{"formula": "Ba2HfS4", "sg": "I4/mmm", "case": "(001) in-plane biaxial strain of -0.75%", "xc": "DFT (r2SCAN)", "perpendicular strain ε⊥ along the (001) normal [%]": 0.408}
{"formula": "AsPd5Zn", "sg": "P4/mmm", "xc": "PET-OMat-S (machine-learned potential)", "ΔEf [eV/atom]": -0.42}
{"formula": "Br4I2Na2Pt", "sg": "P-1", "xc": "rVV10", "Voigt–Reuss–Hill shear modulus [GPa]": 7.65, "Hill-averaged Young's modulus [GPa]": 20.11, "maximum zone-centre vibrational frequency of the computational cell [cm^-1]": 205.4, "alloy formation enthalpy from the R-3 parent compounds Na2PtI6 and Na2PtBr6 [meV atom⁻¹]": 5.424, "νH": 0.314}
{"formula": "Hf2V3Mn", "sg": "R-3m", "xc": "hybrid DFT (HSE06)", "calculated energy band gap [eV]": 0.00}
{"formula": "NaLaHfO4", "sg": "P4/nmm", "xc": "DFT (PBEsol)", "ΔEf [eV/atom]": -3.09}
{"formula": "orthorhombic Cu2GeSe3", "sg": "Imm2", "case": "ε_biax = +1% in the (010) plane, all other strains zero", "xc": "DFT (PBEsol)", "minimum optical phonon frequency ω_min at the Γ point (imaginary modes negative) [cm^-1]": 54.21}
{"formula": "MgZn3Te4", "sg": "P-43m", "xc": "DFT (PBEsol)", "cell volume per atom [Å^3/atom]": 29.2}
{"formula": "AgHf", "sg": "P2_1/m", "case": "lattice fixed to that of HfPd", "xc": "optB86b-vdW", "N(E) within ~0.2 eV of EF [states/eV per atom]": 0.987, "average Fermi velocity [10⁵ m/s]": 2.664}
{"formula": "CdPS2Se", "sg": "C2/m", "xc": "DFT (LDA)", "cell volume per atom [Å^3/atom]": 22.3}
{"formula": "Mg4S2SeTe", "sg": "Pm", "xc": "vdW-DF3-opt1", "ΔEf [eV/atom]": -1.31}
{"formula": "Au5Ta", "sg": "C2/m", "case": "pressure: 3 GPa", "xc": "HISS+SOC", "cell volume per atom [Å^3/atom]": 17.0}
{"formula": "Br7IMg2Nb2", "sg": "Cm", "xc": "DFT (LDA)", "remark": "doubtful: it includes the strain energy of another functional's geometry", "ΔEf [eV/atom]": -1.27}